Calculated properties

[revTPSS] O3-ScNaO₂, type: chalcopyrite: relative energy of the chalcopyrite form = 202 meV per atom
[DFT (r2SCAN)] delafossite silver indium oxide: relative energy of the chalcopyrite form = 240 meV per atom